rev-vdW-DF2 gives MoPtAl2 (P4/mmm) (-3% biaxial strain in the (001) plane) a frequency of the lowest Γ-point optical mode (negative values denote imaginary frequencies) of 116.1 cm⁻¹.